Calculated properties

crystal; symmetry; case; functional; result
VCr₃B₄; Cm, #8; -; r2SCAN; "maximum local magnetic moment 0.91 Bohr magnetons; magnetization 0.00 T; absolute DOS spin polarization at EF 0.0 %; ferromagnetic stabilization energy relative to the lowest competing magnetic order -8 meV per magnetic atom"
RbLiSc2O4; R-3m; -; r2SCAN; computed smallest direct band-gap energy Eg,dir 4.55 eV
YPdPo; F-43m, #216; (110)-oriented surface; r2SCAN+rVV10; workfunction 3.75 eV
PtPb₂; I4/mcm, #140; -; r2SCAN; E_f -0.17 eV per atom